Simulation summary

According to PBEsol, Mo3Cu (Immm) has a cell volume per atom of 14.5 A^3/atom. At the PBEsol level, rutile molybdenum(IV) oxide shows a softest optical mode frequency at q = 0 (negative if unstable) of 146.0 cm^-1. At the PBEsol level, Sc2GaAlN4 (C2/m) shows a static dielectric constant ε_0 of 37.0. At the PBEsol level, IrAlS (Pmn21) shows a formation energy per atom of -0.56 eV/atom. At the PBEsol level, V3RuN (Pm-3m) shows a mass density of 7.676 g/cm^3, a ⟨d_NN⟩ of 2.095 angstrom, a lattice parameter a of 3.870 angstrom and a mean bond length between the Ru site and its 12 nearest neighbours of 2.736 angstrom. At the evGW0@r²SCAN level, Cd2HgSeTe2 (P1) shows a calculated band-gap energy of 0.74 eV. At the PBEsol level, LaAuZn2Sn (Imm2) (remark: without LO-TO splitting) shows an ω_max(Γ) of 208 cm^-1. According to r2SCAN, Mg2Sc2Cu3Zn (P-4m2) has a calculated band-gap energy of 0.00 eV.